DFT results

We ran rev-vdW-DF2//r2SCAN+rVV10 on the reaction O-H* + SiH3(NSi2H6) → O-SiH3* + disilazane (first ligand exchange) on OH-covered a-SiO₂ with 4.1 OH nm⁻² (in-plane supercell area 1.45 nm²) (remark: not checked against measurements; one patch of a glass that a learned potential made) and found that its adsorption energy before reaction (negative if bound) is -0.65 eV, its reaction energy with both reactants and products at infinite separation is -0.45 eV, its E(separated products, best site found) − E(separated reactants) is -0.57 eV, its E(adsorbed products) − E(separated reactants), before desorption is -0.95 eV and its ΔE_des of the gaseous product is 0.49 eV.

When the etch step (*Si)SiH2Cl + HCl(g) → *SiH + SiH2Cl2(g) (HCl breaking the last Si-Si back bond) on H/Si(111) at a coverage of one H on every top-layer Si atom (A_cell = 1.15 nm²) is calculated with rev-vdW-DF2//r2SCAN+rVV10 (remark: not checked against measurements), the reactant adsorption energy (negative if bound) is -0.22 eV, the E_rxn (non-interacting products minus non-interacting reactants) is -0.54 eV, the reaction energy ΔE_r (free reactants to adsorbed products, desorption excluded) is -0.76 eV and the E_des of the gaseous product is 0.23 eV.